orthorhombic Pa2Pb2O7 (space group Cmmm) by r2SCAN → lead 6s occupation number per atom 1.8, band center ε_6s − E_VBM of occupied Pb states -5.52 eV, lead 6p occupation number per atom 0.9, band center ε_6p − E_VBM of occupied Pb states -3.33 eV, protactinium 6d occupation number per atom 1.5, band center ε_6d − E_VBM of occupied Pa states -3.63 eV
orthorhombic Ni5BaSi2 (space group Immm) by r2SCAN → barium 5p occupation number per atom 5.9, Ba 5p-band center vs. E_F (occupied states) -13.21 eV, nickel 3d occupation number per atom 8.9, Ni 3d-band center vs. E_F (occupied states) -2.01 eV, silicon 3p occupation number per atom 3.3, Si 3p-band center vs. E_F (occupied states) -4.05 eV
ScMo2Al (space group F-43m) by r2SCAN → scandium 3d occupation number per atom 1.9, Sc 3d-band center vs. E_F (occupied states) -1.88 eV, molybdenum 4d occupation number per atom 5.3, Mo 4d-band center vs. E_F (occupied states) -1.81 eV, aluminum 3p occupation number per atom 2.4, Al 3p-band center vs. E_F (occupied states) -2.37 eV
tetragonal Ni4YGe2 (space group P42/mnm) by r2SCAN → yttrium 4d occupation number per atom 2.3, Y 4d-band center vs. E_F (occupied states) -3.06 eV, nickel 3d occupation number per atom 8.9, Ni 3d-band center vs. E_F (occupied states) -1.99 eV, germanium 4s occupation number per atom 1.4, Ge 4s-band center vs. E_F (occupied states) -9.59 eV
hexagonal Zn3Rh (space group P63/mmc) by r2SCAN → rhodium 4d occupation number per atom 8.9, Rh 4d-band center vs. E_F (occupied states) -2.54 eV, zinc 3d occupation number per atom 10, Zn 3d-band center vs. E_F (occupied states) -7.72 eV
monoclinic U3ScK2O11 (space group C2/c) by r²SCAN+U → potassium 3p occupation number per atom 6.0, band center ε_3p − E_VBM of occupied K states -12.78 eV, scandium 3d occupation number per atom 1.1, band center ε_3d − E_VBM of occupied Sc states -3.98 eV, uranium 6d occupation number per atom 1.6, band center ε_6d − E_VBM of occupied U states -4.55 eV
tetragonal In5Sc2La2Ca (space group P4/mbm) by r2SCAN → lanthanum 5d occupation number per atom 2.3, La 5d-band center vs. E_F (occupied states) -1.69 eV, lanthanum 4f occupation number per atom 0.2, La 4f-band center vs. E_F (occupied states) -0.81 eV, scandium 3d occupation number per atom 1.8, Sc 3d-band center vs. E_F (occupied states) -1.30 eV
triclinic CsRhHF6 (space group P-1) by r2SCAN → cesium 5p occupation number per atom 6.0, band center ε_5p − E_VBM of occupied Cs states -5.60 eV, rhodium 4d occupation number per atom 6.7, band center ε_4d − E_VBM of occupied Rh states -3.21 eV, hydrogen 1s occupation number per atom 0.3, band center ε_1s − E_VBM of occupied H states -8.56 eV
orthorhombic GaMoNb3 (space group Imma) by r2SCAN → niobium 4d occupation number per atom 4.2, Nb 4d-band center vs. E_F (occupied states) -2.19 eV, molybdenum 4d occupation number per atom 5.2, Mo 4d-band center vs. E_F (occupied states) -2.28 eV, gallium 4s occupation number per atom 1.0, Ga 4s-band center vs. E_F (occupied states) -7.26 eV
orthorhombic MoMnO4 (space group Cmcm) by r²SCAN+U → manganese 3d occupation number per atom 5.1, band center ε_3d − E_VBM of occupied Mn states -2.25 eV, molybdenum 4d occupation number per atom 3.4, band center ε_4d − E_VBM of occupied Mo states -5.08 eV, oxygen 2p occupation number per atom 4.8, band center ε_2p − E_VBM of occupied O states -3.60 eV
Y6RhAs2 (space group P-62m) by r²SCAN+rVV10 → yttrium 4d occupation number per atom 2.0, Y 4d-band center vs. E_F (occupied states) -1.99 eV, rhodium 4d occupation number per atom 8.3, Rh 4d-band center vs. E_F (occupied states) -2.74 eV, arsenic 4s occupation number per atom 1.5, As 4s-band center vs. E_F (occupied states) -11.30 eV
hexagonal Fe3YGe2 (space group P63/mmc) by r2SCAN → yttrium 4d occupation number per atom 2.2, Y 4d-band center vs. E_F (occupied states) -2.32 eV, iron 3d occupation number per atom 6.8, Fe 3d-band center vs. E_F (occupied states) -2.65 eV, germanium 4s occupation number per atom 1.4, Ge 4s-band center vs. E_F (occupied states) -9.40 eV
rhombohedral GaLuSe2 (space group R-3m) by r²SCAN+rVV10 → selenium 4p occupation number per atom 4.6, band center ε_4p − E_VBM of occupied Se states -3.80 eV
rhombohedral Au6CuBa2Si (space group R-3m) by r2SCAN → silicon 3p occupation number per atom 3.3, Si 3p-band center vs. E_F (occupied states) -4.27 eV
orthorhombic GaIr3La4 (space group Pmm2) by r2SCAN → gallium 4s occupation number per atom 1.2, Ga 4s-band center vs. E_F (occupied states) -6.46 eV, gallium 4p occupation number per atom 2.1, Ga 4p-band center vs. E_F (occupied states) -2.15 eV
monoclinic C4H10BN3 (space group P21/c) by r²SCAN+rVV10 → carbon 2p occupation number per atom 2.8, band center ε_2p − E_VBM of occupied C states -4.81 eV, hydrogen 1s occupation number per atom 0.8, band center ε_1s − E_VBM of occupied H states -3.83 eV, boron 2p occupation number per atom 2.7, band center ε_2p − E_VBM of occupied B states -1.36 eV
orthorhombic K6H4S (space group Cmcm) by r²SCAN+rVV10 → potassium 3p occupation number per atom 6.0, band center ε_3p − E_VBM of occupied K states -13.76 eV, hydrogen 1s occupation number per atom 1.6, band center ε_1s − E_VBM of occupied H states -1.32 eV, sulfur 3p occupation number per atom 5.4, band center ε_3p − E_VBM of occupied S states -0.65 eV
tetragonal GaNbHf2 (space group P4/mmm) by r2SCAN → hafnium 5d occupation number per atom 3.0, Hf 5d-band center vs. E_F (occupied states) -1.60 eV, niobium 4d occupation number per atom 4.4, Nb 4d-band center vs. E_F (occupied states) -1.30 eV, gallium 4s occupation number per atom 1.1, Ga 4s-band center vs. E_F (occupied states) -6.67 eV
rhombohedral CsBe2BO3F2 (space group R32) by r2SCAN → fluorine 2p occupation number per atom 5.7, band center ε_2p − E_VBM of occupied F states -1.87 eV
tetragonal Ni9TaSi2 (space group P4/mmm) by r2SCAN → tantalum 5d occupation number per atom 4.1, Ta 5d-band center vs. E_F (occupied states) -4.09 eV, nickel 3d occupation number per atom 8.9, Ni 3d-band center vs. E_F (occupied states) -2.52 eV, silicon 3p occupation number per atom 3.1, Si 3p-band center vs. E_F (occupied states) -5.28 eV
hexagonal Al3Ag2Y (space group P6/mmm) by r2SCAN → yttrium 4d occupation number per atom 2.1, Y 4d-band center vs. E_F (occupied states) -2.48 eV, silver 4d occupation number per atom 9.7, Ag 4d-band center vs. E_F (occupied states) -6.38 eV, aluminum 3p occupation number per atom 2.5, Al 3p-band center vs. E_F (occupied states) -3.79 eV
MnFe2Te3 (space group P21/m) by r²SCAN+rVV10 → tellurium 5p occupation number per atom 4.6, Te 5p-band center vs. E_F (occupied states) -3.22 eV
tetragonal In12ZrLa3 (space group P4/mmm) by r2SCAN → indium 5s occupation number per atom 1.1, In 5s-band center vs. E_F (occupied states) -5.25 eV, indium 5p occupation number per atom 1.8, In 5p-band center vs. E_F (occupied states) -2.78 eV
orthorhombic Mn3La2Ge5 (space group Ibam) by r2SCAN → lanthanum 5d occupation number per atom 2.3, La 5d-band center vs. E_F (occupied states) -2.79 eV, lanthanum 4f occupation number per atom 0.2, La 4f-band center vs. E_F (occupied states) -1.73 eV, manganese 3d occupation number per atom 5.6, Mn 3d-band center vs. E_F (occupied states) -2.95 eV